DFT results

Q: What does ωB97X-D3(BJ) give for gaseous Ru(vtms)(CO)3⁺ (doublet, cation of: tricarbonyl(vinyltrimethylsilane)ruthenium)?
A: The ρ_spin per CO ligand (Hirshfeld) is 0.01.